a free-standing Hf$_{0.5}$Zr$_{0.5}$O$_2$ slab (parent phase: tetragonal P42/nmc, orientation: (101), cation layers: 6) (indexed on a 3.6 × 3.6 × 5.2 Å cell, Hf and Zr in alternate planes, bare, doped with 1 N for O and 1 F for O per 45 Å² cell, dopants in the outermost cation layer) was studied in r²SCAN on r²SCAN+rVV10 geometries (remark: the same calculation in r2SCAN+rVV10 missed its lab check; the doped film is only metastable; the doped film is only metastable with the dopants in the middle), where its segregation energy relative to the middle of the film (negative if favorable) equals -0.851 eV per N.

Within PBEsol on r²SCAN+rVV10 geometries, a freestanding ZrO$_2$ membrane with (111) faces and 6 cation layers, derived from the monoclinic P21/c polymorph (bare, doped with 2 N for O and 1 O vacancy per 49 Å² cell, dopants in the second cation layer) (remark: the same calculation in r2SCAN+rVV10 missed its lab check; includes a lasting rearrangement of the host; includes a move of the O vacancy to the surface) is found to have a segregation energy relative to the middle of the film (negative if favorable) of -0.362 eV per N.